Simulation summary

One S atom captured by the Co monovacancy in cubic AlCo (Pm-3m, no. 221) (sulfur with 8 Al and 6 Co in its coordination shell) was studied in r2SCAN (remark: run without spin, though r2SCAN would give the crystal moments), where its smallest ħω of the three localized S modes in a rigid host lattice equals 22 meV, its energy quantum of the second-highest of the three localised sulfur vibrations with the host held fixed equals 22 meV and its highest S vibrational frequency ħω in the rigid-lattice approximation equals 22 meV.

Within r2SCAN, one S atom captured by the Al monovacancy in cubic ScAl3 (Pm-3m, no. 221) (sulfur with 8 Al and 4 Sc in its coordination shell) is found to have a smallest ħω of the three localized S modes in a rigid host lattice of 18 meV, an energy quantum of the second-highest of the three localised sulfur vibrations with the host held fixed of 18 meV and a highest S vibrational frequency ħω in the rigid-lattice approximation of 23 meV.